Simulation summary

Formula, Symmetry, System, Method, Result
Ga3AgSb2Te2, P-4m2, temperature: 300, r2SCAN+rVV10, lattice thermal conductivity in its best direction at 300 K by the Boltzmann equation in r2SCAN 3.72 W/(m K); mean lattice thermal conductivity with one isotope of each element at 300 K by the Boltzmann equation in r2SCAN 2.98 W/(m K); share of the heat-carrying phonons' scattering that is by four-phonon collisions at 300 K by the Boltzmann equation in r2SCAN 26.6 %; free path beyond which half of the heat is carried at 300 K by the Boltzmann equation in r2SCAN 19.9 nm; lattice thermal conductivity along a at 300 K by the Boltzmann equation in r2SCAN 3.72 W/(m K); lattice thermal conductivity along b at 300 K by the Boltzmann equation in r2SCAN 3.72 W/(m K)
FeCaSbO5(2 0 -1), C2/c, -, r2SCAN+U, surface energy 1.3 J/m²
Hf7CeO16, P1, -, HSE06 hybrid DFT, computed band gap with spin-orbit coupling 3.74 eV; density 9.94 g/cm³; energy above competing phases 44 meV/atom
epsilon1-Cu3Ge, -, -, r2SCAN meta-GGA, "mean linear thermal expansion at 300 K in the full quasi-harmonic approximation by r2SCAN 22.0 10⁻⁶/K; share of the positive part of the expansion at 300 K that modes with a negative Grüneisen parameter cancel, by r2SCAN 0.00 %; product of Young's modulus and the square of r2SCAN's mean linear expansion at 300 K 50.9 J/(m³ K²)"